First-principles data

r2SCAN+rVV10 run on BaCdO2 (R-3m) finished: density = 5.04 g/cm³, energy above competing phases = 231 meV/atom, cohesive energy = 4.20 eV/atom
r2SCAN meta-GGA run on W2ReOs4BeB2 (P2/m) finished: density = 18.45 g/cm³, energy above competing phases = 64 meV/atom, cohesive energy = 7.39 eV/atom, states at Fermi level = 0.45 per eV per atom
r2SCAN+rVV10 run on Cs2KAlBr6 (Fm-3m) finished: density = 3.91 g/cm³, energy above competing phases = 31 meV/atom, cohesive energy = 3.27 eV/atom
r2SCAN+rVV10 run on LiScCl4 (P2/m) finished: density = 2.39 g/cm³, energy above competing phases = 17 meV/atom, cohesive energy = 4.21 eV/atom
r2SCAN+rVV10 run on MgBeAlCl7 (R3) finished: density = 1.79 g/cm³, energy above competing phases = 74 meV/atom, cohesive energy = 3.71 eV/atom
r2SCAN+rVV10 run on Ga2ZrS4 (P3m1) finished: density = 3.81 g/cm³, cohesive energy = 4.68 eV/atom
r2SCAN meta-GGA run on calcite-type MgCO3 finished: density = 3.02 g/cm³, energy above competing phases = -150 meV/atom, cohesive energy = 5.78 eV/atom [expt.: density = 3 g/cm³ (magnesite, 288 to 293 K), cohesive energy = 2725 kJ/mol (standard enthalpy of atomization)]
r2SCAN meta-GGA run on Ba6AuInN2 (Cm) finished: density = 5.53 g/cm³, cohesive energy = 3.37 eV/atom
r2SCAN+rVV10 run on LaSb2Te (Cmcm) finished: density = 6.72 g/cm³, cohesive energy = 4.00 eV/atom, states at Fermi level = 0.306 per eV per atom
GGA-PBEsol run on LuScPt2 (Fm-3m) finished: density = 13.80 g/cm³, states at Fermi level = 0.54 per eV per atom
r2SCAN meta-GGA run on LiPt3Hg2H (P4/mmm) finished: density = 16.48 g/cm³, cohesive energy = 3.32 eV/atom, states at Fermi level = 0.263 per eV per atom
r2SCAN+rVV10 run on LiAs3O4Cl2 (P1) finished: density = 3.80 g/cm³, cohesive energy = 3.87 eV/atom
GGA-PBEsol run on Pd2GeSb (P-6m2) finished: density = 9.20 g/cm³, states at Fermi level = 0.31 per eV per atom
r2SCAN meta-GGA run on Nb2O5 (Cm), spin polarization neglected finished: density = 4.29 g/cm³, cohesive energy = 6.72 eV/atom [expt.: Nb2O5 (phase not stated): density = 4.55 g/cm³, cohesive energy = 6.79 eV per atom]
r2SCAN meta-GGA run on Na2ThTi3O9 (P21/c) finished: density = 5.56 g/cm³, energy above competing phases = 17 meV/atom, cohesive energy = 6.43 eV/atom
r2SCAN+rVV10 run on K3Pb3Sn2SiH3 (P31m) finished: density = 5.11 g/cm³, energy above competing phases = 73 meV/atom, cohesive energy = 2.73 eV/atom
r2SCAN+rVV10 run on Lu2Pd2Pb (Cmmm) finished: density = 11.93 g/cm³, cohesive energy = 5.06 eV/atom, states at Fermi level = 0.401 per eV per atom
r2SCAN+rVV10 run on NH4SiH2Cl (P-1) finished: density = 1.42 g/cm³, energy above competing phases = 39 meV/atom, cohesive energy = 3.21 eV/atom
r2SCAN meta-GGA run on SrCaNF (R3m) finished: density = 3.91 g/cm³, energy above competing phases = 21 meV/atom, cohesive energy = 4.53 eV/atom
r2SCAN meta-GGA run on BiCl3 (R-3c) finished: density = 4.40 g/cm³, energy above competing phases = 9 meV/atom, cohesive energy = 2.68 eV/atom [expt.: BiCl3 (Pna21): density = 4.75 g/cm³ (given as specific gravity); BiCl3 (phase not stated): cohesive energy = 2.47 eV per atom (heats of formation)]
r2SCAN meta-GGA run on Na2ZnGe5 (I-42d) finished: density = 4.76 g/cm³, energy above competing phases = -17 meV/atom, cohesive energy = 3.01 eV/atom
GGA-PBEsol run on Lu2Sc2Os (I4/mmm) finished: density = 9.23 g/cm³, states at Fermi level = 0.93 per eV per atom
r2SCAN meta-GGA run on KCrSnS4 (P2/m) finished: density = 3.22 g/cm³, cohesive energy = 3.78 eV/atom [expt.: KCrSnS4 (trigonal): density = 3.06 g/cm³ (115 K, calculated from X-ray cell)]
r2SCAN meta-GGA run on Cr3Si-type Mo3Pt finished: density = 12.95 g/cm³, energy above competing phases = 70 meV/atom, cohesive energy = 5.75 eV/atom, states at Fermi level = 0.94 per eV per atom
r2SCAN+rVV10 run on CaGeAsBr3 (P3m1) finished: density = 4.01 g/cm³, energy above competing phases = 53 meV/atom, cohesive energy = 3.55 eV/atom
r2SCAN meta-GGA run on NaPd3N (Pm-3m) finished: density = 8.22 g/cm³, energy above competing phases = 141 meV/atom, cohesive energy = 3.60 eV/atom, states at Fermi level = 0.65 per eV per atom
r2SCAN meta-GGA run on Fe3CuN (Pm-3m) finished: density = 7.51 g/cm³, cohesive energy = 4.54 eV/atom, states at Fermi level = 0.628 per eV per atom
r2SCAN meta-GGA run on LuNi2Si2 (I4/mmm) finished: density = 8.12 g/cm³, energy above competing phases = -56 meV/atom, cohesive energy = 5.44 eV/atom, states at Fermi level = 0.59 per eV per atom
r2SCAN meta-GGA run on Li3Ce3RuSi2 (Amm2) finished: density = 5.04 g/cm³, energy above competing phases = 81 meV/atom, cohesive energy = 3.99 eV/atom, states at Fermi level = 0.54 per eV per atom
r2SCAN+rVV10 run on KNa4Sb4 (Immm) finished: density = 4.19 g/cm³, energy above competing phases = 79 meV/atom, cohesive energy = 2.26 eV/atom, states at Fermi level = 0.29 per eV per atom
r2SCAN meta-GGA run on FeZn2H6 (Fm-3m) finished: density = 5.35 g/cm³, energy above competing phases = 120 meV/atom, cohesive energy = 2.29 eV/atom
r2SCAN meta-GGA run on GaRhO3 (C2/m) finished: density = 6.66 g/cm³, energy above competing phases = 30 meV/atom, cohesive energy = 4.82 eV/atom